DFT results

Q: What does r²SCAN+rVV10 give for the antipolar Pbca phase of HfO2 with Sr substituted on 3.12% of the cation sites and 1.56% of the O sites vacant for charge compensation (clamped to the polar phase's (111) plane at -2% biaxial strain, in its own lowest orientation, one quasi-random Hf31SrO63 cell)?
A: The effective number of nearest neighbors of Sr is 6.1, the mean interatomic distance from Sr to its bonded neighbors is 2.432 Å, the effective number of nearest neighbors of Hf is 6.7, the mean interatomic distance from Hf to its bonded neighbors is 2.117 Å, the effective number of nearest neighbors of O is 3.4 and the mean interatomic distance from O to its bonded neighbors is 2.118 Å.

Q: What does r²SCAN+rVV10 give for the antipolar Pbca phase of ZrO2 with Sr substituted on 3.12% of the cation sites and 1.56% of the O sites vacant for charge compensation (clamped to the polar phase's (111) plane at 0% biaxial strain, in its own lowest orientation, one quasi-random Zr31SrO63 cell)?
A: The effective number of nearest neighbors of Sr is 6.3, the mean interatomic distance from Sr to its bonded neighbors is 2.456 Å, the effective number of nearest neighbors of Zr is 6.7, the mean interatomic distance from Zr to its bonded neighbors is 2.148 Å, the effective number of nearest neighbors of O is 3.4 and the mean interatomic distance from O to its bonded neighbors is 2.148 Å.